Computed values

formula	space group	case	method	remark	mean Fermi velocity v_F [×10⁵ m/s]
Mg3Au	P-3c1	r2SCAN-relaxed structure	r²SCAN + SOC	-	8.65
β-magnesium silver antimonide	-	r2SCAN-relaxed structure	DFT-PBEsol	-	6.89
ScPtIn	P-62m	r2SCAN structure	LAK	-	4.48
BaZnSn	P63/mmc	r2SCAN structure	hybrid DFT (HSE06)	-	4.82
Rh4Pb5	Fmmm	r2SCAN-relaxed structure, a < b < c	hybrid DFT (HSE06)	-	5.78
YIr2Si2	I4/mmm	r2SCAN-relaxed structure	LAK	-	7.08
SrRu2P2	I4/mmm	r2SCAN-relaxed structure	r²SCAN + SOC	-	5.97
Mg2Ru5B4	Pbam	DFT-r2SCAN optimised structure, c_0 < a_0 < b_0	DFT (r2SCAN)	-	3.61
BaTl4	C2/m	structure optimized with r2SCAN, axes chosen so that a > c > b	DFT (r2SCAN)	-	5.96
CaIn2	P63/mmc	r2SCAN-relaxed structure	hybrid DFT (HSE06)	-	7.07
Li9Al4	C2/m	r2SCAN structure, axes b < c < a	DFT (r2SCAN)	-	7.56
lutetium tritelluride	Cmcm	r2SCAN-relaxed structure, a < c < b	hybrid DFT (HSE06)	without dispersion, so weakly bound layers or chains may lie too far apart	17.2
Hg	P6/mmm	r2SCAN structure	LAK	the lattice has imaginary phonons at 295 K in one or more functionals	11.4
B20 cobalt monosilicide	-	r2SCAN-relaxed structure	DFT (r2SCAN)	-	1.78
lithium monoboride	P63/mmc	r2SCAN-relaxed structure	LAK	the lattice has imaginary phonons at 295 K in one or more functionals	8.70
L12 LaTl3	Pm-3m	r2SCAN-relaxed structure	r²SCAN + SOC	-	6.56
ZrNiH3	Cmcm	r2SCAN-relaxed structure, a < c < b	DFT-PBEsol	-	4.43
InTaSe2	P-6m2	r2SCAN-relaxed structure	hybrid DFT (HSE06)	the lattice has imaginary phonons at 295 K in one or more functionals	6.95
anti-rutile dititanium nitride	-	r2SCAN-relaxed structure	hybrid DFT (HSE06)	-	5.13
PtCd	P4/mmm	r2SCAN-relaxed structure	DFT (r2SCAN)	-	12.2
RbGa7	R-3m	r2SCAN-relaxed structure	DFT-PBEsol	-	6.34
LuNi4P2	P42/mnm	r2SCAN structure	r²SCAN + SOC	-	2.54
Y3Tl5	Cmcm	DFT-r2SCAN optimised structure, b_0 < a_0 < c_0	r²SCAN + SOC	-	4.07
half-Heusler LiInSn	F-43m	r2SCAN-relaxed structure	DFT-PBEsol	-	7.92
TaPd2	Immm	r2SCAN-relaxed structure, a < b < c	r²SCAN + SOC	-	5.90
BaNi2Al9	P6/mmm	r2SCAN-relaxed structure	r²SCAN + SOC	-	6.32
RbAg5Se3	P4/nbm	r2SCAN structure	LAK	its Fermi surface is small, so slight doping could change this greatly	3.56
eta-TiNi3	P63/mmc	r2SCAN-relaxed structure	DFT-PBEsol	-	3.74
Ti3O	P312	r2SCAN-relaxed structure	DFT (r2SCAN)	-	1.68
Li2Sb	P-62c	r2SCAN structure	DFT (r2SCAN)	-	9.59
lanthanum aluminum germanide	I41md	r2SCAN-relaxed structure	LAK	-	4.83
Li2La2Ge3	Cmcm	r2SCAN-relaxed structure, a < c < b	r²SCAN + SOC	-	3.95